Al3Hf in I4/mmm, point defect Hf_Al, TiAl3 prototype (D022), site multiplicity 2, site point group 4/mmm by PBEsol + dilute-defect thermodynamics with r2SCAN vibrations (remark: not checked against measurements) → log10 of the equilibrium concentration per lattice site at 400 °C (stoichiometric crystal) -8.8, log10 of the equilibrium concentration per lattice site at 400 °C (0.2 at.% excess Al) -19.0, log10 of the equilibrium concentration per lattice site at 400 °C (0.2 at.% excess Hf) -2.7
pristine (0001) facet of β-phase Si3N4, Si atom (in ClH2Si; bonded to 2 H and Cl, and to N of the surface) of reacted SiH2Cl2 (split into ClH2Si (on N and Si) and Cl (on Si)), 0.67 nm⁻² coverage by r2SCAN ΔSCF on r2SCAN+rVV10 geometries (remark: not checked against measurements; the surface is metastable, as it has a lower form; other products may be lower) → core-level Si 2p3/2 binding-energy shift (relative to Si bonded to 2 H and 2 Cl in gaseous SiH2Cl2) -1.07 eV, initial-state part of the Si 2p3/2 shift (relative to Si bonded to 2 H and 2 Cl in gaseous SiH2Cl2) 0.37 eV, final-state (screening) part of the Si 2p3/2 shift (relative to Si bonded to 2 H and 2 Cl in gaseous SiH2Cl2) -1.44 eV
gas-phase dissociative ionization e⁻ + SiF3(NMe2) → SiF2(NMe2) + F⁺ + 2 e⁻ by ωB97M-V//ωB97X-D3(BJ) (remark: not checked against measurements) → thermochemical threshold energy at 0 K 24.42 eV
clean α-Al2O3(0001) surface, surface O atom (bonded to 3 Al, and to Hf of the adsorbate; level with the adsorbate-free surface's top heavy atom; one of 3 alike) beside intact adsorbed HfI4, 0.73 nm⁻² coverage by r2SCAN on r2SCAN+rVV10 geometries (remark: at best metastable, as a reacted form is lower) → Bader charge of O (ground state) -1.56 e, Bader charge of O (with the core hole, counting its charge) -0.93 e, range of the initial-state O 1s shifts over the like atoms (highest less lowest) 0.30 eV